We ran r2SCAN+SOC on C14 Laves phase Mg2Cu3Si (remark: not checked against measurements) and found that its G/A (ballistic) across (0001) is 0.654 ×10¹⁵ S/m², its G/A (ballistic) across (10-10) is 0.396 ×10¹⁵ S/m², its G/A (ballistic) across (11-20) is 0.413 ×10¹⁵ S/m², its G/A (ballistic) across (10-11) is 0.483 ×10¹⁵ S/m² and its average Sharvin conductance per unit area over all plane orientations is 0.510 ×10¹⁵ S/m².

We ran RPBE on C40 tantalum disilicide (remark: not checked against measurements) and found that its G/A (ballistic) across (0001) is 0.345 ×10¹⁵ S/m², its G/A (ballistic) across (10-10) is 0.360 ×10¹⁵ S/m², its G/A (ballistic) across (11-20) is 0.375 ×10¹⁵ S/m², its G/A (ballistic) across (10-11) is 0.385 ×10¹⁵ S/m² and its average Sharvin conductance per unit area over all plane orientations is 0.378 ×10¹⁵ S/m².

When ZrNiGa in P-62m is calculated with hybrid DFT (HSE06) (remark: not checked against measurements; the lattice has imaginary phonons at 295 K in one or more functionals), the G/A (ballistic) across (0001) is 0.573 ×10¹⁵ S/m², the G/A (ballistic) across (10-10) is 0.0788 ×10¹⁵ S/m², the G/A (ballistic) across (11-20) is 0.0792 ×10¹⁵ S/m², the G/A (ballistic) across (10-11) is 0.495 ×10¹⁵ S/m² and the average Sharvin conductance per unit area over all plane orientations is 0.297 ×10¹⁵ S/m².

When B32 LiGa (r2SCAN lattice parameters and atomic positions) is calculated with hybrid DFT (HSE06), the G/A (ballistic) across (001) is 0.0890 ×10¹⁵ S/m², the G/A (ballistic) across (110) is 0.0883 ×10¹⁵ S/m² and the G/A (ballistic) across (111) is 0.0867 ×10¹⁵ S/m².

We ran LAK on CrB-type YGe (geometry optimized at the r²SCAN level, axis convention c < a < b) and found that its G/A (ballistic) across (001) is 0.680 ×10¹⁵ S/m², its G/A (ballistic) across (100) is 0.171 ×10¹⁵ S/m², its G/A (ballistic) across (010) is 0.273 ×10¹⁵ S/m², its G/A (ballistic) across (110) is 0.195 ×10¹⁵ S/m², its G/A (ballistic) across (101) is 0.510 ×10¹⁵ S/m² and its G/A (ballistic) across (011) is 0.641 ×10¹⁵ S/m².

When Mg3In in R-3m (r2SCAN structure) is calculated with LAK, the G/A (ballistic) across (0001) is 0.596 ×10¹⁵ S/m², the G/A (ballistic) across (10-10) is 0.591 ×10¹⁵ S/m², the G/A (ballistic) across (11-20) is 0.596 ×10¹⁵ S/m² and the G/A (ballistic) across (10-11) is 0.595 ×10¹⁵ S/m².

We ran hybrid DFT (HSE06) on HfRuSi in P-62m (r2SCAN lattice parameters and atomic positions) and found that its G/A (ballistic) across (0001) is 0.796 ×10¹⁵ S/m², its G/A (ballistic) across (10-10) is 0.191 ×10¹⁵ S/m², its G/A (ballistic) across (11-20) is 0.189 ×10¹⁵ S/m² and its G/A (ballistic) across (10-11) is 0.693 ×10¹⁵ S/m².

When W3CoB3 in Cmcm (r2SCAN structure, axes a < b < c) is calculated with LAK, the G/A (ballistic) across (111) is 0.431 ×10¹⁵ S/m².

When SrCd2Ge2 in I4/mmm (r2SCAN structure) is calculated with r2SCAN+SOC, the G/A (ballistic) across (001) is 0.425 ×10¹⁵ S/m², the G/A (ballistic) across (100) is 0.299 ×10¹⁵ S/m², the G/A (ballistic) across (110) is 0.309 ×10¹⁵ S/m², the G/A (ballistic) across (101) is 0.323 ×10¹⁵ S/m² and the G/A (ballistic) across (111) is 0.320 ×10¹⁵ S/m².

We ran DFT (r2SCAN) on Lu3BC3 in Cmcm (r2SCAN-relaxed structure, a < b < c) and found that its G/A (ballistic) across (001) is 0.122 ×10¹⁵ S/m², its G/A (ballistic) across (100) is 0.128 ×10¹⁵ S/m², its G/A (ballistic) across (010) is 0.131 ×10¹⁵ S/m², its G/A (ballistic) across (110) is 0.139 ×10¹⁵ S/m², its G/A (ballistic) across (101) is 0.131 ×10¹⁵ S/m² and its G/A (ballistic) across (011) is 0.134 ×10¹⁵ S/m².

When ScRhGe in P-62m (r2SCAN lattice parameters and atomic positions) is calculated with DFT (PBEsol), the G/A (ballistic) across (0001) is 0.793 ×10¹⁵ S/m², the G/A (ballistic) across (10-10) is 0.181 ×10¹⁵ S/m², the G/A (ballistic) across (11-20) is 0.182 ×10¹⁵ S/m² and the G/A (ballistic) across (10-11) is 0.677 ×10¹⁵ S/m².

We ran DFT (r2SCAN) on fluorite-type AuIn2 (remark: not checked against measurements) and found that its G/A (ballistic) across (001) is 0.666 ×10¹⁵ S/m², its G/A (ballistic) across (110) is 0.667 ×10¹⁵ S/m², its G/A (ballistic) across (111) is 0.691 ×10¹⁵ S/m² and its average Sharvin conductance per unit area over all plane orientations is 0.675 ×10¹⁵ S/m².

When HfCo6Ge6 in P6/mmm (r2SCAN structure) is calculated with DFT (r2SCAN), the G/A (ballistic) across (0001) is 0.724 ×10¹⁵ S/m², the G/A (ballistic) across (10-10) is 0.298 ×10¹⁵ S/m², the G/A (ballistic) across (11-20) is 0.304 ×10¹⁵ S/m² and the G/A (ballistic) across (10-11) is 0.443 ×10¹⁵ S/m².

When Ti2Ni-type Hf2Rh (r2SCAN lattice parameters and atomic positions) is calculated with hybrid DFT (HSE06), the G/A (ballistic) across (001) is 0.311 ×10¹⁵ S/m², the G/A (ballistic) across (110) is 0.336 ×10¹⁵ S/m² and the G/A (ballistic) across (111) is 0.344 ×10¹⁵ S/m².

We ran r2SCAN+SOC on Ca2Ni12As7 in P-6 (r2SCAN structure) and found that its G/A (ballistic) across (0001) is 0.600 ×10¹⁵ S/m², its G/A (ballistic) across (10-10) is 0.302 ×10¹⁵ S/m², its G/A (ballistic) across (11-20) is 0.299 ×10¹⁵ S/m² and its G/A (ballistic) across (10-11) is 0.558 ×10¹⁵ S/m².

We ran DFT (r2SCAN) on Fe2P-type Pd2Ge (r2SCAN lattice parameters and atomic positions) and found that its G/A (ballistic) across (0001) is 0.522 ×10¹⁵ S/m², its G/A (ballistic) across (10-10) is 0.398 ×10¹⁵ S/m², its G/A (ballistic) across (11-20) is 0.400 ×10¹⁵ S/m² and its G/A (ballistic) across (10-11) is 0.481 ×10¹⁵ S/m².

We ran LAK on LiPd2Sn in Fm-3m (remark: not checked against measurements; the lattice has imaginary phonons at 295 K in one or more functionals) and found that its G/A (ballistic) across (001) is 0.907 ×10¹⁵ S/m², its G/A (ballistic) across (110) is 0.899 ×10¹⁵ S/m², its G/A (ballistic) across (111) is 0.919 ×10¹⁵ S/m² and its average Sharvin conductance per unit area over all plane orientations is 0.907 ×10¹⁵ S/m².

We ran DFT (PBEsol) on Ir6Sn5B2 in P-62m (r2SCAN lattice parameters and atomic positions) and found that its G/A (ballistic) across (0001) is 0.327 ×10¹⁵ S/m², its G/A (ballistic) across (10-10) is 0.230 ×10¹⁵ S/m², its G/A (ballistic) across (11-20) is 0.237 ×10¹⁵ S/m² and its G/A (ballistic) across (10-11) is 0.274 ×10¹⁵ S/m².

When 6R-calcium disilicide is calculated with DFT (PBEsol) (remark: not checked against measurements), the G/A (ballistic) across (0001) is 0.122 ×10¹⁵ S/m², the G/A (ballistic) across (10-10) is 0.223 ×10¹⁵ S/m², the G/A (ballistic) across (11-20) is 0.223 ×10¹⁵ S/m², the G/A (ballistic) across (10-11) is 0.225 ×10¹⁵ S/m² and the average Sharvin conductance per unit area over all plane orientations is 0.205 ×10¹⁵ S/m².

We ran r2SCAN+SOC on PtSn4 in Ccce (geometry optimized at the r²SCAN level, axis convention c < a < b) and found that its G/A (ballistic) across (111) is 0.266 ×10¹⁵ S/m².

We ran DFT (PBEsol) on KAu4In2 in I4/mcm (r2SCAN lattice parameters and atomic positions) and found that its G/A (ballistic) across (001) is 0.573 ×10¹⁵ S/m², its G/A (ballistic) across (100) is 0.298 ×10¹⁵ S/m², its G/A (ballistic) across (110) is 0.288 ×10¹⁵ S/m², its G/A (ballistic) across (101) is 0.476 ×10¹⁵ S/m² and its G/A (ballistic) across (111) is 0.430 ×10¹⁵ S/m².

When BaIn in Cmcm (geometry optimized at the r²SCAN level, axis convention c < a < b) is calculated with LAK, the G/A (ballistic) across (001) is 0.123 ×10¹⁵ S/m², the G/A (ballistic) across (100) is 0.126 ×10¹⁵ S/m², the G/A (ballistic) across (010) is 0.112 ×10¹⁵ S/m², the G/A (ballistic) across (110) is 0.127 ×10¹⁵ S/m², the G/A (ballistic) across (101) is 0.134 ×10¹⁵ S/m² and the G/A (ballistic) across (011) is 0.124 ×10¹⁵ S/m².

When α-ThSi2-type lanthanum digermanide in I4_1/amd (r2SCAN lattice parameters and atomic positions) is calculated with DFT (r2SCAN), the G/A (ballistic) across (001) is 0.414 ×10¹⁵ S/m², the G/A (ballistic) across (100) is 0.348 ×10¹⁵ S/m², the G/A (ballistic) across (110) is 0.377 ×10¹⁵ S/m², the G/A (ballistic) across (101) is 0.361 ×10¹⁵ S/m² and the G/A (ballistic) across (111) is 0.383 ×10¹⁵ S/m².

When MoAl5 in P6_322 (r2SCAN lattice parameters and atomic positions) is calculated with LAK, the G/A (ballistic) across (0001) is 0.280 ×10¹⁵ S/m², the G/A (ballistic) across (10-10) is 0.310 ×10¹⁵ S/m², the G/A (ballistic) across (11-20) is 0.315 ×10¹⁵ S/m² and the G/A (ballistic) across (10-11) is 0.298 ×10¹⁵ S/m².